tetragonal Rh-Pd-In compound RhPdIn₂ (P4/mmm), P4/mmm starting geometry (form 1); PET-OMat-S (machine-learned potential); Voigt–Reuss–Hill shear modulus: 30.21 GPa; E_VRH: 83.90 GPa; C11: 147.5 GPa; C12: 106.8 GPa; C13: 120.4 GPa; C33: 138.5 GPa
cubic niobium gallium oxide (Nb₄GaO₈) (F4̄3m); MACE-MPA-0 (machine-learned potential); Voigt–Reuss–Hill shear modulus: 58.31 GPa; E_VRH: 156.9 GPa; C11: 250.1 GPa; C12: 128.7 GPa; C44: 56.75 GPa; ν (Hill average): 0.345
tetragonal strontium iridium phosphide (SrIr₄P₃) (P4/mmm); PET-OMat-S (machine-learned potential); Voigt–Reuss–Hill shear modulus: 41.80 GPa; E_VRH: 112.4 GPa; C11: 262.5 GPa; C12: 154.4 GPa; C13: 65.63 GPa; C33: 121.1 GPa
tetragonal Ta-Au compound Ta₃Au₂ (I4/mmm); EAM (force field) (remark: doubtful: it relaxed to a cell whose proportions differ from the given one's by over 8%); Voigt–Reuss–Hill shear modulus: 43.40 GPa; E_VRH: 119.3 GPa; C11: 193.6 GPa; C12: 138.3 GPa; C13: 144.8 GPa; C33: 185.1 GPa